DFT results

Formula	Symmetry	System	Method	Remark	Result
titanium boride (TiB2)	P6/mmm	point defect Ga_Ti	PBEsol on r2SCAN geometries	not checked against measurements; may not be converged with the cell's size	solution energy (against bulk Ga and bulk Ti) 5.51 eV
TiTaN2	I41/amd	interstitial Mn, an ordered alloy	optB86b-vdW on r2SCAN geometries	not checked against measurements	solution energy (against bulk Mn) 5.65 eV
iridium silicide (IrSi)	Pnma	point defect La_Ir, element-rich limits at μ_i = μ_i(pure element) or where a vacancy formation energy reaches zero, other compounds neglected	PBEsol on r2SCAN geometries	not checked against measurements	solution energy (Ir-rich, La from bulk La) 3.08 eV; solution energy (Si-rich, La from bulk La) 1.62 eV
tungsten carbide (WC)	P-6m2	point defect Rh_W, element-rich limits at μ_i = μ_i(pure element) or where a vacancy formation energy reaches zero, other compounds neglected	RPBE on r2SCAN geometries	not checked against measurements	solution energy (W-rich, Rh from bulk Rh) 2.11 eV; solution energy (C-rich, Rh from bulk Rh) 1.70 eV